Calculated properties

DFT (r2SCAN) run on In4GaAsSb4 in Imm2, -1.6% biaxial strain in the (001) plane finished: calculated bandgap = 0.00 eV
DFT (r2SCAN) run on tetragonal K2MoOCl5 (potassium oxopentachloromolybdate(V)) in I4mm, no. 107, -3% [100] uniaxial strain finished: directionally averaged hole effective mass (harmonic mean) = 2.024 m_e, largest local magnetic moment (spin contribution) = 0.875 Bohr magnetons, strain energy = 1.968 meV atom⁻¹, uniaxial stress (tension positive) = -0.790 GPa